Calculations on a vacancy on Ga's site in wurtzite GaN (P63mc) (charge -3, no free-carrier scattering, averaged over directions) with PBEsol (partly with r2SCAN force constants) + T-matrix and Boltzmann transport (remark: the same calculation in r2SCAN missed its lab check on dopants that give free carriers; the defect's scattering is probably a little low; a lower structure may have been missed; this charge state may not be the stable one) yield a κ_lat(300 K) at a defect concentration of 1×10¹⁷ cm⁻³ of 224 W/m·K, a kL (300 K, defect conc. 1e18 cm⁻³) of 218 W/m·K, a 300 K lattice thermal conductivity at a defect density of 1E19 cm-3 of 177 W/m·K, a κph (T = 300 K, N_def = 1 × 10²⁰ cm⁻³) of 84.2 W/m·K and a phononic thermal conductivity at room temperature with 1 × 10²¹ defects per cubic centimetre of 26.6 W/m·K.